Computed values

Formula	Symmetry	Case	Theory	Formation enthalpy [eV atom⁻¹]	expt.
La6OsO12	R-3	-	r2SCAN meta-GGA	-3.21	-
Cs3SbS3	P213	-	r2SCAN+rVV10	-1.19	-
FeB-type HfSi	Pnma	-	DFT (PBEsol)	-0.90	formation enthalpy -0.737 eV/atom (298 K)
manganese vanadium oxide (MnV$_{2}$O$_{5}$)	No. 63	-	HSE06 hybrid DFT	-2.46	-
red zinc diphosphide	-	-	HSE06 hybrid DFT	-0.33	formation enthalpy -101.7 kJ/mol (tetragonal, 298 K)
bismuth indium sulfide (BiInS$_{2}$)	No. 11	-	r2SCAN+rVV10	-0.56	-
B1 Mn1 O3	No. 15	-	HSE06 hybrid DFT	-2.20	-
VO2(B)	C2/m	-	r2SCAN+U	-2.46	V2O4 (P21/c): formation enthalpy -342 kcal/mol (298 K)
titanium tin oxide (TiSn$_{7}$O$_{16}$)	No. 71	-	r2SCAN meta-GGA	-2.04	-
H-LaBO3	P21/m	-	HSE06 hybrid DFT	-3.21	-
CdS2O3·2H2O	P21/c	-	r2SCAN+rVV10	-1.13	-
anti-bixbyite calcium nitride	-	ISPIN = 1	r2SCAN meta-GGA	-0.95	Ca3N2 (Ia-3): formation enthalpy -108.2 kcal/mol (298 K)
calcium magnesium antimonide (CaMg$_{2}$Sb$_{2}$)	No. 164	-	r2SCAN meta-GGA	-0.89	-
titanium oxide (Ti$_{8}$O$_{13}$)	No. 148	-	r2SCAN meta-GGA	-3.20	-
potassium nickel hydride (K$_{2}$NiH$_{5}$)	No. 123	-	r2SCAN meta-GGA	-0.25	-
Sr3B2N4	Pm-3m	-	r2SCAN meta-GGA	-1.28	-
barium cobalt phosphide (BaCo$_{5}$P$_{3}$)	No. 63	-	r2SCAN meta-GGA	-0.54	-
Li-Mg-Pb-Bi compound Li$_{3}$Mg$_{5}$PbBi$_{3}$	No. 160	-	r2SCAN meta-GGA	-0.45	-
chromium manganese nickel silicide (Cr$_{3}$Mn$_{3}$Ni$_{16}$Si$_{7}$)	No. 160	-	r2SCAN meta-GGA	-0.47	-
barium cerium gold germanide (BaCeAu$_{4}$Ge$_{4}$)	No. 99	-	r2SCAN meta-GGA	-0.55	-
hafnium gallium nitride (Hf$_{3}$GaN)	No. 63	-	r2SCAN meta-GGA	-1.13	-
beta-Sr$_{2}$CrO$_{4}$	-	-	r2SCAN+U	-2.80	-
CdGaSbS	Pmm2	-	r2SCAN meta-GGA	-0.36	-
Cl2 I1 Si1	No. 14	-	rev-vdW-DF2	-0.93	-
MgZn3Se4	I-42m	-	r2SCAN meta-GGA	-0.99	-
molybdenum iron silicide (Mo$_{4}$Fe$_{4}$Si$_{7}$)	No. 139	-	r2SCAN meta-GGA	-0.32	-
Mo3Co3C	Fd-3m	-	r2SCAN meta-GGA	0.00	-
cadmium manganese telluride (Cd$_{2}$MnTe$_{3}$)	No. 119	-	r2SCAN+rVV10	-0.52	-
Pb3Ga3TaSi2O14	P321	-	r2SCAN meta-GGA	-2.31	-
ruthenium niobium oxide (RuNbO$_{4}$)	No. 109	-	r2SCAN meta-GGA	-2.12	-
umangite (Cu$_{3}$Se$_{2}$)	-	-	DFT (PBEsol)	-0.13	formation enthalpy -96.8 kJ/mol (298 K)
zirconium titanium carbide (ZrTiC$_{2}$)	No. 166	-	r2SCAN meta-GGA	-0.93	-